We ran DFT (PBEsol) on Ti4SnC3 in P63/mmc and found that its volume is 12.2 Å³/atom.
We ran hybrid DFT (HSE06) on InTaO2F2 in P4/mmm and found that its volume is 16.6 Å³/atom.